RPBE//rev-vdW-DF2 run on reaction Al(CH3)3I* + Cu* → Al(CH3)2I* + Cu(CH3)* on Cu(111) (remark: an adsorbate has partly split; the path may rise further; only an estimate, as no saddle converged) finished: energy barrier measured from the isolated adsorbed reactants = 0.50 eV
RPBE//rev-vdW-DF2 run on reaction Ir(C2H4)2(Cp)* + O* → Ir(C2H4)2* + cyclo[CH(O)CHCHCHCH]* on Ir(111) precovered with 5.0 O per nm², 1.61 nm² cell (remark: the path may rise further; only an estimate, as no saddle converged) finished: energy barrier measured from the isolated adsorbed reactants = 1.71 eV
r²SCAN+rVV10//rev-vdW-DF2 run on reaction Al(C2H5)3Cl* + ZrCp2Cl* → Zr(C2H5)Cp2Cl* + Al(C2H5)2Cl* on Al-terminated D023-ZrAl3(110) (remark: the same calculation in rev-vdW-DF2 missed its lab check; the path's real top is probably higher; only an estimate, as no saddle converged) finished: energy barrier measured from the isolated adsorbed reactants = 1.22 eV
RPBE//rev-vdW-DF2 run on the reaction Al(CH3)2* + RuF5* → Al(CH3)2F* + RuF4* on Al/Ru-terminated RuAl(110) finished: energy barrier measured from the isolated adsorbed reactants = 0.28 eV
r²SCAN+rVV10//rev-vdW-DF2 run on elementary step TaBr₅(ads) + H(ads) → TaBr₄(ads) + HBr(ads) on Al-terminated Al₃Ta(110) at a precoverage of 17.2 H nm⁻², 1.4 nm² cell (remark: the same calculation in rev-vdW-DF2 missed its lab check on clean surfaces' barriers; the surface itself rearranges; the layer rearranges into a higher form than its reference, and a lower one may exist; it may split as it lands; the barrier may be too high, as the path starts above the reactants' lowest state; close to its periodic image, so may depend on the cell's size; the search may have missed a lower arrangement of the layer; may include a further rebuilding of the surface; the path's real top is probably higher; only an estimate, as no saddle converged) finished: energy barrier measured from the isolated adsorbed reactants = 3.53 eV
RPBE//rev-vdW-DF2 run on reaction Ru(Me-amd)2(CO)2* + H* → Ru(Me-amd)(CO)2* + HMe-amd* on Ru(0001) precovered with 10.1 H per nm², 1.59 nm² cell, HMe-amd: N,N'-dimethylacetamidine, Me-amd: N,N'-dimethylacetamidinate (remark: the search may have missed a lower arrangement of the layer; the barrier may be too low, as DFT didn't follow the whole path) finished: energy barrier measured from the isolated adsorbed reactants = 1.07 eV
r²SCAN+rVV10//rev-vdW-DF2 run on the reaction H2O* + O* → 2 OH* on Rh(100) (remark: the same calculation in rev-vdW-DF2 missed its lab check; the saddle is mainly another motion than the bond's breaking; the top lies below the separated reactants or products) finished: energy barrier measured from the isolated adsorbed reactants = -0.06 eV
rev-vdW-DF2 run on the reaction H2O* + F* → HF* + OH* on Pt(111) (remark: this method missed its lab check; a lower minimum lies just before the saddle; the saddle is mainly another motion than the bond's breaking; the top lies below the separated reactants or products) finished: energy barrier measured from the isolated adsorbed reactants = -0.11 eV
rev-vdW-DF2 run on reaction MoCp(CO)2(NO)* + O* → MoCp(CO)(NO)* + CO2* on Mo(110) precovered with 11.4 O per nm², 1.75 nm² cell (remark: this method missed its lab check on clean surfaces' barriers; the layer rearranges into a higher form than its reference, and a lower one may exist; the layer rearranges into a lower form than its reference; the layer has a lower arrangement that the search missed) finished: energy barrier measured from the isolated adsorbed reactants = 2.15 eV
rev-vdW-DF2 run on the reaction NH2* + O* → NH* + OH* on Hf/N-terminated HfN(100) (remark: this method missed its lab check) finished: energy barrier measured from the isolated adsorbed reactants = 0.49 eV
r²SCAN+rVV10//rev-vdW-DF2 run on reaction TaCpN* + H* → TaN* + CpH* on N-terminated ε-TaN(10-11) (remark: the same calculation in rev-vdW-DF2 missed its lab check; the saddle is only one stage's, and another may be higher; DFT didn't follow the whole path) finished: energy barrier measured from the isolated adsorbed reactants = 3.06 eV
RPBE//rev-vdW-DF2 run on reaction NH₂* + O* → NH* + OH* on Si-terminated ZrSi₂(021) (axes c < a < b) finished: energy barrier measured from the isolated adsorbed reactants = 0.92 eV
optB88-vdW//rev-vdW-DF2 run on reaction Al(CH3)* + H* → Al* + CH4* on Al/Cu-terminated θ-CuAl2(101) (remark: the same calculation in rev-vdW-DF2 missed its lab check) finished: energy barrier measured from the isolated adsorbed reactants = 1.69 eV
optB88-vdW//rev-vdW-DF2 run on reaction SiCH3* + H* → CH4* + Si* on Mo/Si-terminated tetragonal MoSi2(110) (remark: the same calculation in rev-vdW-DF2 missed its lab check) finished: energy barrier measured from the isolated adsorbed reactants = 2.30 eV
rev-vdW-DF2 run on Ti(CH₃)Cl₃ + SiCl₃ → Ti(CH₃)Cl₂ + SiCl₄ reaction with all species adsorbed on Si/Ti-terminated Ti₅Si₃(0001) (remark: this method missed its lab check; the program warned about an electronic state; the path may rise further; only an estimate, as no saddle converged) finished: energy barrier measured from the isolated adsorbed reactants = 3.71 eV
r²SCAN+rVV10//rev-vdW-DF2 run on reaction Si2H6* + Cl* → SiH3SiH2* + HCl* on Ru/Si-terminated CsCl-type RuSi(110) precovered with 7.2 Cl per nm², 0.97 nm² cell (remark: the same calculation in rev-vdW-DF2 missed its lab check on clean surfaces' barriers; the surface itself rearranges; the layer rearranges into a higher form than its reference, and a lower one may exist; the barrier may be far too high, as the path may not begin at the reactant's lowest pose) finished: energy barrier measured from the isolated adsorbed reactants = 1.60 eV
r²SCAN+rVV10//rev-vdW-DF2 run on the reaction CH3C(CH2)(CH3)NH2* + O* → CH3C(CH)(CH3)NH2* + OH* on W(110) (remark: the same calculation in rev-vdW-DF2 missed its lab check) finished: energy barrier measured from the isolated adsorbed reactants = 1.40 eV
RPBE//rev-vdW-DF2 run on CoCl₂ + SiH₃ → CoCl + SiH₃Cl reaction with all species adsorbed on Co/Si-terminated CoSi₂(110) (remark: further bonds break past the saddle) finished: energy barrier measured from the isolated adsorbed reactants = 1.02 eV
rev-vdW-DF2 run on reaction Hf(CH3)2Cp2* + H* → Hf(CH3)2(Cp)* + CpH* on Si-terminated HfSi(210) (axes b < c < a) (remark: this method missed its lab check; only an estimate, as no saddle converged) finished: energy barrier measured from the isolated adsorbed reactants = 0.89 eV
r²SCAN+rVV10//rev-vdW-DF2 run on surface reaction NH₃* + F* → NH₂* + HF* on an Si/Ti-terminated C54-TiSi₂(131) slab in the a < b < c axis setting (remark: the same calculation in rev-vdW-DF2 missed its lab check) finished: energy barrier measured from the isolated adsorbed reactants = 1.93 eV